Computed values

Crystal & Symmetry & Method & Result \\
\hline
Ca$_2$Zn$_4$In$_3$Al & P$\bar{4}$m2 & r2SCAN meta-GGA & interband part of Im ε(ω) at a photon energy of 3 eV 18; interband part of Im ε(ω) at a photon energy of 5 eV 4.3 \\
BaIrPd2Ga4 & R-3m & r2SCAN meta-GGA & interband part of Im ε(ω) at a photon energy of 0.5 eV 19; interband part of Im ε(ω) at a photon energy of 0.75 eV 22; interband part of Im ε(ω) at a photon energy of 1 eV 24; interband part of Im ε(ω) at a photon energy of 1.25 eV 23; interband part of Im ε(ω) at a photon energy of 1.5 eV 18; interband part of Im ε(ω) at a photon energy of 2 eV 13 \\
SrAu2Ga5 & Immm & r2SCAN meta-GGA & interband part of Im ε(ω) at a photon energy of 0.5 eV 80; interband part of Im ε(ω) at a photon energy of 0.75 eV 60; interband part of Im ε(ω) at a photon energy of 1 eV 44; interband part of Im ε(ω) at a photon energy of 1.25 eV 37; interband part of Im ε(ω) at a photon energy of 1.5 eV 40; interband part of Im ε(ω) at a photon energy of 2 eV 26 \\
SrRh$_4$B & P6/mmm & r2SCAN meta-GGA & interband part of Im ε(ω) at a photon energy of 3 eV 12; interband part of Im ε(ω) at a photon energy of 5 eV 5.7 \\